Simulation summary

At the transition-state theory on r2SCAN+rVV10 level, the etch step (*O)3Si(OCH3) + HF(g) → (*O)3SiF + CH3OH(g) (HF replacing OCH3) on α-cristobalite SiO2(101) with 4.9 OCH3 per nm² (1.63 nm² cell) (remark: this method missed its lab check on barriers) shows a log10 of the rate of crossing the barrier in s⁻¹ (from the gas at 1 Torr, per free site, 25 °C) of -9.1, a log10 of the rate of crossing the barrier in s⁻¹ (from the gas at 1 Torr, per free site, 250 °C) of -4.3, a log10 of the rate of crossing the barrier in s⁻¹ (from the gas at 1 Torr, per free site, 600 °C) of -1.7, a log10 of the rate constant of crossing the barrier in s⁻¹ (from the adsorbed state, 25 °C) of -7.6, a log10 of the rate constant of crossing the barrier in s⁻¹ (from the adsorbed state, 250 °C) of 0.7 and a log10 of the rate constant of crossing the barrier in s⁻¹ (from the adsorbed state, 600 °C) of 5.2.